GGA-PBEsol run on Bi3SbO2S4 [Cm] finished: mean atomic volume = 22 Å3/atom
AM05 run on Pd7SnP2Te2 [I4/mmm] finished: density of electronic states g(E) within roughly 0.4 eV on either side of the Fermi level = 0.395 states/eV per atom
r2SCAN+SOC run on MgLaRhSi2(100) slab [I-4m2], 10.3 Å film finished: density of electronic states g(E) within roughly 0.2 eV on either side of the Fermi level = 0.564 states/eV per atom
GGA-PBEsol run on Cu2In2Sb [C2/m], (100) surface, 17.2 Å film finished: density of electronic states g(E) within roughly 0.2 eV on either side of the Fermi level = 0.386 states/eV per atom